First-principles data

RPBE//r2SCAN+rVV10 run on fluorinated m-HfO2(-111) with 18.3 F/nm², ligand transfer F* + SiF2Cl2 → Cl* + SiF3Cl, which hands Cl to a top Hf atom (originally bonded to 5 F and 3 O), 1.31 nm² supercell (remark: r2SCAN+rVV10 missed its lab check on barriers; the barrier may be largely the molecule's release from another site; the starting site has a lower form; the surface is metastable, as it has a lower form) finished: activation barrier (from the adsorbed state) = 1.21 eV, transition-state energy (relative to the separated reactants) = 1.70 eV, reverse barrier (from the adsorbed products) = 0.41 eV
TASK on r2SCAN+rVV10 geometries run on MFM capacitor at V = 0 (film: Pca21 Hf0.5Zr0.5O2 (001), both electrodes: RuO2 (100) with O termination), 8 cation planes thick, ordered alloy, rutile RuO2 strained to fit the film, abrupt single-domain model, polarization counted from cubic fluorite, with 1 O removed for each outermost cation at its top interface, polarized away from the top interface (remark: not checked against measurements; an electrode reconstructed; sensitive to spin; sensitive to spin in the reference capacitor; the reference film became distorted at an interface) finished: shift of the top interface's electron barrier from the stoichiometric interface's = -1.70 eV
binary-encounter-Bethe (BEB) theory on G0W0 levels//ωB97X-D3(BJ) run on gaseous OBr2, name: oxygen dibromide (remark: this method missed its lab check) finished: peak total electron-impact ionization cross section = 9.71 Å²
HSE06 on r2SCAN geometries run on amorphous GaZnO_x (Ga/Zn = 5/1), Ga atom (neighbours O at 1.87, 1.94, 1.98 and 2.08 Å; H at 1.65 Å; nearest metal Ga at 2.98 Å; 1.65 Å from the defect) at an O vacancy holding one H (charge 0; as H on metal; the missing O was bonded to 3 Ga; nearest metals Ga at 1.8 Å, Ga at 1.9 Å, Ga at 2.5 Å, Ga at 3.0 Å and Zn at 3.0 Å) (remark: not checked against measurements; a learned potential made the glass; this method's Ga and In couplings were 30 to 70% too small in two measured radicals; the isotropic part lacks core polarization; this form is never the stable one in HSE06) finished: isotropic ⁶⁹Ga hyperfine coupling = 426 MHz, principal ⁶⁹Ga hyperfine value (smallest in size) = 411 MHz, principal ⁶⁹Ga hyperfine value (middle in size) = 412 MHz, principal ⁶⁹Ga hyperfine value (largest in size) = 456 MHz